According to r2SCAN, orthorhombic PbTiO<sub>3</sub> in Imma, orthorhombic has a Pb 6s orbital occupancy per atom of 1.9, a barycentre of the filled part of the Pb 6s band referenced to the valence band edge E<sub>v</sub> of -5.66 eV, a Pb 6p orbital occupancy per atom of 0.8, a barycentre of the filled part of the Pb 6p band referenced to the valence band edge E<sub>v</sub> of -3.71 eV, a Ti 3d orbital occupancy per atom of 1.9 and a barycentre of the filled part of the Ti 3d band referenced to the valence band edge E<sub>v</sub> of -3.76 eV.